Crystal, Space group, Method, Density [g/cm³], Energy above competing phases [meV/atom], Cohesive energy [eV/atom]
Rb2LiVS4, Fddd, r2SCAN+rVV10, 2.73, -20, 3.95